LAK on r²SCAN geometries run on amorphous oxide of In and Ga in the atomic ratio 1:5, Ga atom (with a share of the trapped electrons; neighbours O at 1.87, 1.91 and 1.94 Å; nearest metal Ga at 2.47 Å; 1.45 Å from the defect) at an O vacancy (charge 0; the missing O was bonded to 3 Ga; nearest metals Ga at 1.4 Å, Ga at 1.7 Å, Ga at 2.1 Å, Ga at 3.1 Å and Ga at 3.6 Å) (remark: such values missed their lab check; a learned potential made the glass) finished: quadrupole coupling C_Q of ⁷¹Ga = -21.9 MHz, field-gradient asymmetry η = 0.81
r2SCAN meta-GGA run on VSi2 (P6222), O bound to the V vacancy (remark: not checked against measurements) finished: log10 of the vacancies per host atom needed to trap half of the O (100 °C) = -25.5, log10 of the vacancies per host atom needed to trap half of the O (400 °C) = -14.4, log10 of the vacancies per host atom needed to trap half of the O (800 °C) = -9.2
r²SCAN-D4/SMD//B3LYP-D4 run on the aqueous oxidation of the Si-Si bond of SiH(OH)2-SiH3 (a cluster model of silicon) by peracetic acid with HF, 3 further explicit waters, etchant at 1 mol/L, its parts already together, multistep oxidation (remark: this method missed its lab check; in ωB97M-V/SMD it lies below a neighboring minimum, so is no barrier from that side) finished: Gibbs energy of the first transition state relative to the separated reactants (Si-O forms and H transfer, 25 °C) = 51.7 kJ/mol, Gibbs energy of the second transition state relative to the separated reactants (H transfer, 25 °C) = 46.0 kJ/mol
PBE0-D3(BJ) on r²SCAN+rVV10 geometries run on amorphous Sc2O3, one N2 molecule, at one cell's bottleneck, in a ring of 4 Sc and 4 O atoms, centred 1.25 Å from the nearest atom of the undisturbed glass, closest contact N to O 2.25 Å (remark: not checked against measurements; a learned potential made the glass; bonds of the glass change; for the intact gas, which may also react with the glass; one of the path's saddles is unconfirmed, so the barrier may be too low; a lower path may be missing) finished: barrier to permeation (highest point of the easiest path through the glass, relative to the free gas) = 4.10 eV, barrier to diffusion (highest point of the easiest path through the glass, relative to the lowest site) = 2.85 eV
DFT (PBEsol) run on Nd-substituted polar orthorhombic ZrO2 with Nd on 6.25% of cation sites and 1.56% of the O sites vacant to compensate it, on a (111) polar-phase template at +2% epitaxial strain, in its own energetically favored orientation, one Zr30Nd2O63 quasirandom configuration (remark: not checked against measurements) finished: shortest edge of the pseudocubic cell = 5.117 Å, middle edge of the pseudocubic cell = 5.140 Å, longest edge of the pseudocubic cell = 5.317 Å
r2SCAN meta-GGA run on Ru diffusion along the coincidence-site-lattice interface between Rh(111) and O-terminated α-quartz SiO2(0001), surface cell ratio 13:4, misorientation 13.9°, ε1 = -1.5% and ε2 = -1.5% in SiO2 (remark: this method missed its lab check; an idealized interface) finished: energy of the substitutional Ru above the most stable state of Ru there = 0.00 eV, energy of the pair of substitutional Ru and a vacancy on Rh sites above the most stable state of Ru there = 0.28 eV, energy of the Ru interstitial or interstitialcy above the most stable state of Ru there = 0.93 eV
r2SCAN meta-GGA run on ZnSe, point defect Li_Zn, most favourable atomic arrangement for each defect charge (remark: not checked against measurements) finished: isotropic principal value of the elastic dipole (positive if it expands the crystal) (charge -1, Fermi level at the valence band top) = -0.4 eV
transition-state theory with Eckart tunneling on PW6B95-D3(BJ)//ωB97X-D3(BJ) run on gas-phase reaction WF6 + Si(OH)(OSiH3)3 → W(OH)F5 + SiF(OSiH3)3, second reactant: a molecular model of a lone silanol; surface modeled: silica (remark: not checked against measurements; a lower saddle may exist) finished: log10 of the rate constant in cm³ molecule⁻¹ s⁻¹ (100 °C, high-pressure limit) = -24.4, log10 of the rate constant in cm³ molecule⁻¹ s⁻¹ (200 °C, high-pressure limit) = -22.8, log10 of the rate constant in cm³ molecule⁻¹ s⁻¹ (300 °C, high-pressure limit) = -21.7, log10 of the rate constant in cm³ molecule⁻¹ s⁻¹ (400 °C, high-pressure limit) = -21.0
ωB97X-D3(BJ) run on gaseous Cu(N(CH3)2)(P(CH3)3) finished: dipole moment = 7.28 D
r²SCAN ΔSCF on r²SCAN+rVV10 geometries run on fully H-covered Si(110) (one terminal H per top Si), surface Si atom (bonded to 3 Si, and to Cl of the adsorbate; 2.1 Å below the adsorbate-free surface's top heavy atom) beside reacted ClF3 (split into Cl (on Si) and 3 × F (on Si)), surface coverage 0.80 nm⁻² (remark: other products may be lower) finished: core-level Si 2p3/2 binding energy (from the vacuum level of the adsorbate-free surface, calibrated to one measured line) = 104.72 eV, core-level Si 2p3/2 binding-energy shift (relative to the substrate's own line) = 0.83 eV, initial-state part of the Si 2p3/2 shift (relative to the substrate's own line) = 0.63 eV, final-state (screening) part of the Si 2p3/2 shift (relative to the substrate's own line) = 0.20 eV
HSE06 (partly with r²SCAN force constants) + T-matrix and Boltzmann transport run on zinc blende GeSi, point defect Cr_i, ordered host, defect charge +1, spin moment 5 μB per defect, carrier scattering of phonons omitted, defect density 1E20/cm³, 300 K, single-mode RTA (remark: the same calculation in r2SCAN missed its lab check on dopants that give free carriers; leaves out scattering by the defect's spin or reorientation; the real, disordered material conducts heat much less well) finished: phonon frequency (below which 50% of the heat is carried) = 1.6 THz, phonon mean free path (below which 50% of the heat is carried) = 940 nm
r2SCAN meta-GGA run on single interstitial Ru atom in a-Nb2O5, charge state +3, averaged over cells (remark: not checked against measurements; a learned potential made the glass; a lower path may be missing) finished: barrier to migrate 10 Å from its lowest site = 1.99 eV